Task: estimate the LDA (VWN) result for Ru₂CoNiAl₄ (space group P4mm).
Answer: density of states N(E) averaged over approximately E_F ± 0.2 eV 0.586 states/eV per atom

Task: estimate the HSE result for δ-NbNi₃.
Answer: density of states N(E) averaged over approximately E_F ± 0.2 eV 0.399 states/eV per atom

Task: estimate the HSE result for HfMo2Se4Te2 (space group Cm).
Answer: density of states N(E) averaged over approximately E_F ± 0.2 eV 0.356 states/eV per atom

Task: estimate the GGA-PBEsol result for ZrV₂Se₄ (space group Cm).
Answer: density of states N(E) averaged over approximately E_F ± 0.2 eV 0.524 states/eV per atom, electron spin polarization in an energy window around E_F 12.37 % and largest local magnetic moment (spin contribution) 1.845 μ_B